We ran HSE06 on the tin-iron pair (Sn(Ga)–Fe(Ga)) in hexagonal gallium(III) nitride (charge 0, spin 2, about Cs symmetry, nucleus: Sn with 4 N at 2.00 to 2.07 Å, part of the defect, 3.25 Å from the atom with the most spin) and found that its net spin on the atom (in its Voronoi cell) is 0.001 electrons, its net s spin on the atom (in its PAW sphere) is -0.001 electrons, its net p spin on the atom (in its PAW sphere) is 0.001 electrons, its net d spin on the atom (in its PAW sphere) is 0.001 electrons and its net f spin on the atom (in its PAW sphere) is 0.001 electrons.
We ran harmonic transition-state theory on rev-vdW-DF2 on the reaction SiCl2I2* → SiClI2* + Cl* on Co/Si-terminated CoSi2(110) (remark: this method missed its lab check on barriers) and found that its log10 of the forward rate constant in s⁻¹ (200 °C) is 7.9, its log10 of the forward rate constant in s⁻¹ (300 °C) is 8.9, its log10 of the forward rate constant in s⁻¹ (400 °C) is 9.6, its log10 of the backward rate constant in s⁻¹ (300 °C, per site at unit coverages) is -1.3 and its log10 of the reaction probability per collision from the gas (300 °C) is -0.3.
When an ordered monolayer of the carboxylic acid C7H6O2 (R-COOH → RCOO* + H*, R = phenyl, H* on a surface anion) on bare hex-La2O3(0001) is calculated with r2SCAN+rVV10 on rev-vdW-DF2 geometries (remark: this kind of calculation missed its lab check; at one density or more, includes a rearrangement of the surface), the packing density with the lowest energy per molecule (out of 2.99, 3.74 and 4.99) is 4.99 molecules/nm².
When gaseous ZnEt (name: ethylzinc) is calculated with G0W0@ωB97X-D3(BJ)//ωB97X-D3(BJ) (remark: not checked against measurements), the binding energy of occupied level 1 (counted from the highest, with levels of like energy grouped) is 7.1 eV, the binding energy of occupied level 2 (counted from the highest, with levels of like energy grouped) is 9.6 eV, the binding energy of occupied level 3 (counted from the highest, with levels of like energy grouped) is 10.5 eV, the binding energy of occupied level 4 (counted from the highest, with levels of like energy grouped) is 12.5 eV, the binding energy of occupied level 5 (counted from the highest, with levels of like energy grouped) is 12.9 eV and the binding energy of occupied level 6 (counted from the highest, with levels of like energy grouped) is 14.3 eV.
We ran ωB97M-V/SMD//B3LYP-D4 on the 1st TS for Si-O cleavage with HF2⁻(aq) as the etching species and the Si(OH)2F-OSi(OH)3 cluster standing in for SiO2 (no further explicit waters, etchant at 1 mol/L, associative path; at this point: Si-F forms) and found that its Si-O Wiberg bond order (bond to the leaving group) is 0.69, its intrinsic atomic orbital charge on the central Si is 1.98 e, its intrinsic atomic orbital charge on the leaving O is -1.03 e and its Si-F Wiberg bond order (forming bond) is 0.22.
When the gallium-boron pair (Ga(Si)–B(Si)) in 4H-silicon carbide (global-minimum configuration found for each charge state) is calculated with HSE06 (remark: not checked against measurements), the change in formation energy at a hydrostatic volume change of -1.5% (charge -1, Fermi level at the valence band top) is -44 meV, the change in formation energy at a hydrostatic volume change of +1.5% (charge -1, Fermi level at the valence band top) is 39 meV, the change in formation energy at -2% biaxial strain in the (001) plane (charge -1, Fermi level at the valence band top) is -269 meV, the change in formation energy at +2% biaxial strain in the (001) plane (charge -1, Fermi level at the valence band top) is 16 meV, the change in formation energy at -1% strain under uniaxial stress along [100] in the most favourable orientation (charge -1, Fermi level at the valence band top) is -124 meV and the change in formation energy at +1% strain under uniaxial stress along [100] in the most favourable orientation (charge -1, Fermi level at the valence band top) is -33 meV.
We ran harmonic transition-state theory on rev-vdW-DF2 on F loss from MoF5* to form MoF4* and F* on the Si-terminated (112) facet of tetragonal-phase MoSi2 already carrying 16.9 Si adatoms per nm² (surface cell area 1.24 nm²) (remark: this method missed its lab check on clean surfaces' barriers; the layer has a lower arrangement that the search missed; the surface itself rearranges; counts from the reactant's rearranged layer; no saddle, as the path falls straight to the products; may be too fast, as any rise to the separated fragments isn't counted) and found that its log10 of the reaction probability per collision from the gas (300 °C) is 0.0.
We ran HSE06 on substitutional Cl at the O site in a-InGaZnO with In:Ga:Zn = 4:1:1 (EF = E_CBM, chemical potentials from ½Cl2 and ½O2, O site with bonds of 2.00 Å to Ga, 2.07 Å to Zn, and 2.27 and 2.30 Å to In before substitution) (remark: a learned potential made the glass; not checked against measurements; one site in one model) and found that its formation energy (charge +1) is 0.96 eV.
When an ordered monolayer of the thiol C6H5F9S (R-SH → RS* + ½ H2, R = 1H,1H,2H,2H-perfluorohexyl) on bare Al(111) (2.9 molecules per nm², 1 per cell) is calculated with rev-vdW-DF2 (remark: this kind of calculation missed its lab check; such tilts were far too large), the tilt of the tails from the surface normal is 54 degrees.
We ran r2SCAN+rVV10 on Ge(111), with one H on each top Ge atom, after replacing 4.8 H per nm² by Cl (1.25 nm² cell) and found that its mean Bader charge before the modification (surface Ge bonded to 1 Cl of the added atoms) is 0.31 e, its mean Bader charge after the modification (surface Ge bonded to 1 Cl of the added atoms) is 0.49 e, its mean length of the intact back bonds to Ge before the modification (surface Ge bonded to 1 Cl of the added atoms) is 2.438 Å and its mean length of the intact back bonds to Ge after the modification (surface Ge bonded to 1 Cl of the added atoms) is 2.438 Å.
We ran r2SCAN on a pair of substitutional chlorine (replacing molybdenum) and interstitial nitrogen atoms in molybdenum (Im-3m) (supercell, N_sites = 108) (remark: not checked against measurements; the interaction reaches far, so further shells and periodic images may matter; only an order of magnitude, with no vibrational entropy) and found that its log10 of the equilibrium pairing constant (the pairs' concentration over the product of the lone atoms', all per host atom, in dilute solution at 100 °C) is 17.2 and its log10 of the equilibrium pairing constant (the pairs' concentration over the product of the lone atoms', all per host atom, in dilute solution at 400 °C) is 9.3.
When an O atom (bonded to 2 In and 1 Ga; 3.51 Å from the defect) at an O vacancy with one H 2.3 Å away (charge -1; as H on metal; the missing O was bonded to 1 In and 2 Ga; the metals nearest to the vacant site are Ga at 1.7 Å, In at 1.7 Å, Ga at 2.2 Å, Zn at 3.2 Å and In at 3.2 Å) in amorphous In-Ga-Zn oxide (In:Ga:Zn = 2:1:1) is calculated with HSE06 on r2SCAN geometries (remark: such values missed their lab check; a learned potential made the glass; it may ionize in a larger cell; metals trap two of the electrons, and in HSE06 such forms are almost never as stable as charge +1), the quadrupole coupling C_Q of ¹⁷O is 5.53 MHz.
We ran r2SCAN on the F-43m phase of AlP with Ge-for-P substitution at 6.25% of the P positions (doping level 1.5×10²¹ cm⁻³) (ordered neutral dopants, r2SCAN lattice parameters of the pristine host, site symmetry -43m) (remark: not checked against measurements) and found that its mean nearest-neighbor distance of Ge is 2.431 Å, its displacement of Ge from the lattice site is 0.00 Å and its mean nearest-neighbor distance of the replaced atom in the undoped host is 2.372 Å.
We ran r2SCAN on an O atom (bonded to 2 In and 1 Ga; 3.26 Å from the defect) at an O vacancy holding one H (charge -1; as H on metal; the missing O was bonded to 2 In and 2 Ga; nearest metals In at 1.9 Å, Ga at 1.9 Å, Ga at 2.1 Å, In at 2.6 Å and Ga at 3.5 Å) in non-crystalline In-Ga oxide of metal composition In:Ga = 2:1 (remark: not checked against measurements; a learned potential made the glass; metals trap two of the electrons, and in HSE06 such forms are almost never as stable as charge +1; without the cell's charged background, about 0.2 eV higher per unit of positive charge; with the core hole its sign may differ) and found that its initial-state O 1s binding-energy shift (relative to its element's mean in the defect-free film) is -0.07 eV and its initial-state O 1s binding-energy shift (relative to the same atom without the defect) is -0.34 eV.
We ran r2SCAN on the 99 O atoms in amorphous 1:2:1 indium-gallium-zinc oxide (pristine structure from quench run 8) (remark: such values missed their lab check; a learned potential made the glass) and found that its mean size of the quadrupole coupling C_Q of ¹⁷O (over all) is 3.94 MHz, its mean size of the quadrupole coupling C_Q of ¹⁷O (over the 55 bonded to 3 metals) is 5.07 MHz and its mean size of the quadrupole coupling C_Q of ¹⁷O (over the 43 bonded to 4 metals) is 2.48 MHz.
We ran LAK on r2SCAN geometries on an O atom (bonded to 3 Ga; 3.80 Å from the defect) at interstitial H (charge -1; as H on metal; nearest metals Ga at 1.7 Å, Ga at 1.8 Å, Ga at 2.6 Å, Ga at 2.9 Å and Ga at 3.2 Å) in amorphous Ga2O3 (remark: such values missed their lab check; a learned potential made the glass; usually not the lowest form at this charge; the sign means little, as η is near 1) and found that its quadrupole coupling C_Q of ¹⁷O is -4.75 MHz.
We ran LAK on r2SCAN geometries on a Zn atom (with a share of the trapped electrons; neighbours O at 1.98, 2.02 and 2.10 Å; nearest metal Ga at 2.47 Å; 1.61 Å from the defect) at an O vacancy with one H 3.9 Å away (charge -1; as H on metal; the missing O was bonded to 1 Ga and 3 Zn; the metals nearest to the vacant site are Ga at 1.6 Å, Zn at 1.6 Å, Ga at 2.0 Å, Ga at 3.2 Å and Ga at 3.3 Å) in amorphous 1:3:2 indium-gallium-zinc oxide (remark: such values missed their lab check; a learned potential made the glass; it may ionize in a larger cell; metals trap two of the electrons, and in HSE06 such forms are almost never as stable as charge +1) and found that its quadrupole coupling C_Q of ⁶⁷Zn is 26.0 MHz and its field-gradient asymmetry η is 0.23.
We ran RPBE//rev-vdW-DF2 on the reaction Ru(C2H5)Cp(CO)2* → Ru(C2H5)Cp(CO)* + CO* on Ru(10-15) precovered with 8.9 CO per nm² (surface cell area 1.69 nm²) (remark: any barrier to entering the layer is left out) and found that its energy of the transition state relative to the gas-phase reactant is 2.47 eV.
We ran a mean-field microkinetic model on r2SCAN+rVV10//rev-vdW-DF2 (worse than guessing on published processes) on Ir-on-Ir(100) thermal ALD with an Ir(EtCp)(1,3-cyclohexadiene) half-cycle followed by the O3 half-cycle (doses: 10 Pa for 2 s then 100 Pa for 10 s, with 5 s purges, chd: 1,3-cyclohexadiene) (remark: this model missed its lab check; the model has no sink for the precursor's carbon, so any that stays limits growth; no sign that the precursor is stable) and found that its highest temperature of the ALD window (scanned from 50 to 400 °C) is 400 °C.
We ran PBEsol on the band of the bend of OH bonded to Hf and Si (mixed with the bend of OH bonded to Hf; Hf-O stretch of OH bonded to Hf; the lower in wavenumber of 2 such; 2 modes per cell) at the reacting site before the step Hf-O-H* + SiMe3(NMe2) → Hf-O-SiMe3* + HNMe2 (earlier: HfCl4 binds at O-H and loses Cl as HCl, then H2O replaces the grafted group's Cl with OH, releasing HCl (three times)) on α-cristobalite SiO2(101) slab bearing 4.9 single silanols (≡Si-OH) per square nanometer of surface (cell area 1.6 nm²) (remark: such values missed their lab check in r2SCAN+rVV10; less sure, as it couples to atoms that were held) and found that its harmonic wavenumber (intensity-weighted mean) is 542 cm-1.
We ran r2SCAN-D4//ωB97X-D3(BJ) on gaseous [ZnF2]2 (name: zinc difluoride dimer) (remark: not checked against measurements; this method's vertical and adiabatic electronic energies are in an impossible order, so at least one is poor) and found that its adiabatic ionization energy (the cation is rearranged) is 12.43 eV.
We ran r2SCAN+rVV10 on the band of the antisymmetric C-H stretch of CH3 bonded to N (the lower in wavenumber of 2 such; 8 modes per cell) at the reacting site after the step O-H* + Hf(NMe2)4 → O-Hf(NMe2)3* + HNMe2 on Si0.5Ge0.5(100) with each dimer bearing OH at its Si end and H at its Ge end, on alternating sides from dimer to dimer along the row (cell area 1.2 nm²) (remark: one random arrangement of the alloy; the product may have lower forms) and found that its harmonic wavenumber (intensity-weighted mean) is 2984 cm-1, its anharmonic wavenumber (Morse estimate) is 2852 cm-1 and its harmonic wavenumber with D in place of H is 2210 cm-1.
When the reaction AlH2(acac)* → AlH2* + acac* on Al/Cu-terminated θ-CuAl2(101) (acac: acetylacetonate) is calculated with harmonic transition-state theory on RPBE//rev-vdW-DF2 (remark: DFT didn't follow the whole path), the log10 of the forward rate constant in s⁻¹ (200 °C) is 7.1, the log10 of the forward rate constant in s⁻¹ (300 °C) is 8.3, the log10 of the forward rate constant in s⁻¹ (400 °C) is 9.2, the log10 of the backward rate constant in s⁻¹ (300 °C, per site at unit coverages) is 6.5 and the log10 of the reaction probability per collision from the gas (300 °C) is -12.4.
When a Zn atom (bonded to 4 O; 2.45 Å from the defect) at interstitial H (charge +1; as a hydroxyl; nearest metals Zn at 2.4 Å, Zn at 2.5 Å, Zn at 2.5 Å, Zn at 2.6 Å and Zn at 2.8 Å) in non-crystalline Ga-Zn oxide of metal composition Ga:Zn = 1:5 is calculated with r2SCAN (remark: not checked against measurements; a learned potential made the glass; includes a lasting rearrangement of the glass; without the cell's charged background, about 0.2 eV higher per unit of positive charge; with the core hole its sign may differ), the initial-state Zn 1s binding-energy shift (relative to its element's mean in the defect-free film) is 0.32 eV and the initial-state Zn 1s binding-energy shift (relative to the same atom without the defect) is 0.32 eV.